Simulation summary

- α-cristobalite SiO2(101) surface with 4.9 single silanol groups per nm², band of the antisymmetric Si-O stretch of O bonded to two Si (one mode per cell) at the reacting site after the step O-SiMe3* + SiH2Cl2 → O-SiH2Cl* + SiMe3Cl (earlier: SiMe3(NMe2) binds at O-H and loses NMe2 as HNMe2), lateral cell size 1.6 nm²: r²SCAN+rVV10 (remark: such values missed their lab check in r2SCAN+rVV10; the product may have lower forms) vibrational frequency in the harmonic approximation 1168 1/cm, ω_harm (D in place of H) 1164 1/cm
- tetragonal IrO2 (P42/mnm, tetragonal), Fe at the Ir position: DFT-r2SCAN (remark: not checked against measurements) heat of solution of iron (references: bulk Fe and bulk Ir) -1.57 eV
- rhombohedral YOF (R-3m, rhombohedral), Cr at an interstitial site: DFT-r2SCAN (remark: may be far off, from a poor partition) net atomic charge of Cr from Bader analysis, defect charge state -1 0.72 e
- alpha-Al2O3, defect pair of Cu at an interstitial site and N at the O position, charge +1, spin 1/2, about C1 symmetry, nucleus: Cu with 1 N at 1.90 Å, 5 O at 1.96 to 2.05 Å and 2 Al at 2.22 to 2.25 Å, part of the defect and with the most spin: r²SCAN on HSE06 geometries (remark: not checked against measurements) nuclear quadrupole coupling constant e²qQ/h of ⁶³Cu -79.8 MHz
- amorphous In-Ga-Zn-O (In:Ga:Zn = 2:1:3), Ga atom (bonded to 5 O at 1.90 to 2.00 Å), quenched structure 3, no defects: DFT-r2SCAN (remark: such values missed their lab check; a learned potential made the glass) ⁷¹Ga quadrupole coupling constant (C_Q) 22.1 MHz, EFG asymmetry parameter η 0.26
- Si dangling bond (backed by three C) with added SH near the interface of nitrided SiO2 on the polar faces of 4H-SiC, 0.7 Å inside 4H-SiC at interface 1 with nitrided SiO2 (Si face, (0001)): DFT-r2SCAN (remark: one site in one model; the site was built around H, so may be tight; a lower structure may be missing; its depth differs with its charge; not checked against measurements) passivation reaction energy (negative if exothermic) exchanging atoms with orthorhombic S8 and H2 molecules (Fermi level at mid-gap of 4H-SiC) -1.86 eV, defect passivation reaction energy from H2S evolving 1/2 H2, exothermic negative, EF at midgap of 4H-SiC -1.58 eV
- ferroelectric orthorhombic HfO2, defect pair of Sc at the Hf position and N at the O position, charge +3, spin 1/2, on the O site with 3 Hf at a mean 2.10 Å, about C1 symmetry, nucleus: N with 2 O at 1.34 to 1.35 Å, 1 Sc at 2.29 Å and 1 Hf at 2.30 Å, part of the defect and with the most spin: DFT-HSE06 (remark: the electron may be partly the host's own) ¹⁴N isotropic hyperfine coupling constant 32.8 MHz, nitrogen-14 anisotropic hyperfine parameter (A∥ − a)/2 35.1 MHz, ¹⁴N quadrupole coupling constant e²qQ/h 4.62 MHz, EFG asymmetry parameter η 0.30, Voronoi atomic spin population ρ 0.572 electrons, s contribution to the site's PAW-sphere spin magnetisation 0.018 electrons
- cubic Al3Sc (Pm-3m, cubic), Os diffusion by exchange with a vacancy, on the Al sublattice, in a pair with one Al vacancy: PBEsol on r²SCAN geometries (remark: the same calculation in r2SCAN missed its lab check) diffusion activation energy at constant vacancy concentration 2.30 eV